First-principles data

[PBEsol on rescaled r2SCAN geometries] TiN (Fm-3m), Cl trapped at a vacancy of Ti, Cl next to 6 N and 4 Ti (remark: not checked against measurements; the small cell strains the interstitial, raising its energy): binding energy of interstitial chlorine to the vacancy excluding ZPE (positive for attraction) = 2.68 eV, Eb(Cl–vacancy) for interstitial Cl (positive = bound, incl. r²SCAN ZPE) = 2.68 eV
[r2SCAN+rVV10 on rescaled r2SCAN geometries] cubic AuAl2 (#225), chlorine trapped by the aluminum vacancy, 4 Au and 6 Al around the chlorine atom (remark: not checked against measurements): binding energy of interstitial chlorine to the vacancy excluding ZPE (positive for attraction) = 2.35 eV, Eb(Cl–vacancy) for interstitial Cl (positive = bound, incl. r²SCAN ZPE) = 2.35 eV
[PBEsol on rescaled r2SCAN geometries] TaC (Fm-3m), Cl trapped at a vacancy of Ta, Cl next to 5 Ta and 9 C, host C displaced off the lattice sites (remark: not checked against measurements; the small cell strains the interstitial, raising its energy): binding energy of interstitial chlorine to the vacancy excluding ZPE (positive for attraction) = 5.35 eV, Eb(Cl–vacancy) for interstitial Cl (positive = bound, incl. r²SCAN ZPE) = 5.35 eV
[r²SCAN] tetragonal CuAl2 (#140), chlorine trapped by the aluminum vacancy, 4 Al and 2 Cu around the chlorine atom (remark: not checked against measurements): binding energy of interstitial chlorine to the vacancy excluding ZPE (positive for attraction) = 1.54 eV, ZPE-corrected binding energy of interstitial chlorine to the vacancy (positive for attraction) = 1.55 eV
[PBEsol on rescaled r2SCAN geometries] TiAl3 (I4/mmm), Cl trapped at a vacancy of Ti, Cl next to 3 Ti and 9 Al, one Al atom moved from its own site to a site of Ti (remark: not checked against measurements): binding energy of interstitial chlorine to the vacancy excluding ZPE (positive for attraction) = 3.23 eV, Eb(Cl–vacancy) for interstitial Cl (positive = bound, incl. r²SCAN ZPE) = 3.25 eV
[r2SCAN+rVV10 on rescaled r2SCAN geometries] cubic CoAl (#221), chlorine trapped by the aluminum vacancy, 8 Co and 1 Al around the chlorine atom (remark: not checked against measurements; run without spin, though r2SCAN would give the crystal moments; the small cell strains the interstitial, raising its energy): binding energy of interstitial chlorine to the vacancy excluding ZPE (positive for attraction) = 5.61 eV, Eb(Cl–vacancy) for interstitial Cl (positive = bound, incl. r²SCAN ZPE) = 5.65 eV
[r²SCAN] cubic RuAl (#221), chlorine trapped by the aluminum vacancy, 8 Ru and 6 Al around the chlorine atom (remark: not checked against measurements; the lone vacancy reconstructs, with one Ru atom moved from its own site to a site of Al): binding energy of interstitial chlorine to the vacancy excluding ZPE (positive for attraction) = 4.17 eV, ZPE-corrected binding energy of interstitial chlorine to the vacancy (positive for attraction) = 4.21 eV
[PBEsol on rescaled r2SCAN geometries] cubic Ta (#229), Cl–vacancy complex, Cl in 5-fold Ta coordination (remark: not checked against measurements): binding energy of interstitial chlorine to the vacancy excluding ZPE (positive for attraction) = 3.34 eV, Eb(Cl–vacancy) for interstitial Cl (positive = bound, incl. r²SCAN ZPE) = 3.37 eV